First-principles data

r2SCAN predicts that CaAg intermetallic in Cmcm, no. 63 has a phonon-limited resistivity at 300 K of 11.0 μΩ cm.
r2SCAN+rVV10 predicts that Ge$_{2}$SiAs$_{3}$ in C2/m, no. 12 has an isochoric specific heat at 298 K of 0.341 J/(g K).
r2SCAN+rVV10 predicts that the cesium sodium sulfide CsNaS in P4/nmm, no. 129 (at 300 K) has a lattice thermal conductivity (a) of 1.9 W/(m K), a lattice thermal conductivity (b) of 1.9 W/(m K) and a lattice thermal conductivity (c) of 1.3 W/(m K).
r2SCAN+rVV10 and HSE06 gives diaboleite (Pb$_{2}$CuO$_{4}$H$_{4}$Cl$_{2}$) (remark: signs depend on the cell's orientation) a piezoelectric strain coefficient (d15) of 1.8 pC/N, a piezoelectric strain coefficient (d31) of 0.5 pC/N and a piezoelectric strain coefficient (d33) of 0.6 pC/N.